DFT results

| Formula | Space group | Case | Functional | Result |
|---|---|---|---|---|
| InPdZr₆ | Pm3̄, #200 | - | r²SCAN | lattice constant a 5.551 Å |
| Sn₂ZnBeAs₄ | I4̄, #82 | Bi-on-Sn substitution (site 1 of 2), site fraction 1/10 | r²SCAN | lattice constant a 5.751 Å; lattice constant c 11.58 Å; mean distance from the doped site to its 4 nearest neighbours 2.793 Å; change in volume per atom 0.986 % |
| CdZn4S2Se3 | R3m | (11-20) surface, 6.0 Å film | r²SCAN | ionization potential 6.04 eV |
| NiRbCsCl₅ | Imm2, #44 | - | r²SCAN | bulk modulus 13 GPa |